First-principles data

| formula | space group | case | functional | lowest optical-branch frequency at the BZ center (negative for an imaginary mode) [cm^-1] |
|---|---|---|---|---|
| Mg2Cd3Te5 | I-4m2 | +1.6% uniaxial strain along [100] | GGA-PBEsol | 28.46 |
| ZnGeAs2 | Pna21 | - | r²SCAN | 56.83 |